Calculated properties

crystal; space group; system; functional; remark; result
Sc6As5Se; R3m, No. 160; -; r2SCAN; -; mean atomic volume 20.7 Å3/atom
Ti2Na2As2O; I4/mmm, No. 139; -; r2SCAN; -; net magnetic moment μ 0.00 Bohr magnetons per atom
Zn2PN3; Cmc21; -; r2SCAN; -; formation energy from the elements -0.55 eV/atom
RhCoGe2; C2/m, No. 12; -; r2SCAN; -; calculated electronic band gap 0.00 eV
PtZn3; Pm-3m; (111) surface; r2SCAN; -; γ_surf 1.01 J m-2
Cu3La (11-26); R-3m, No. 166; -; r²SCAN+rVV10; -; γ_surf 1.28 J m-2
ZrTe2O6; P21/c, No. 14; -; DD-r²SCANH with spin-orbit coupling; -; E_g^dir − E_g (DD-r2SCANH) 0.27 eV
GaCr2GeC; P-6m2, No. 187; -; LDA; -; mean atomic volume 11.9 Å3/atom
V7TiMnAg7O8F32; P1, No. 1; -; HSEsol; the magnetic order is undecided; net magnetic moment μ 0.09 Bohr magnetons per atom
gallium fluoride; Pm-3m, No. 221; -; r2SCAN; -; net magnetic moment μ 0.00 Bohr magnetons per atom
SnSrO2; Pmmn, No. 59; -; HSE06; -; calculated electronic band gap 1.79 eV
YSc7V7O28(NO4); Fmm2; (100) surface; r2SCAN; -; γ_surf 0.59 J m-2